DFT results

| formula | symmetry | functional | formation enthalpy [eV per atom] |
|---|---|---|---|
| Rh$_6$Fe$_3$Cr | P2$_1$/m | r²SCAN | -0.1 |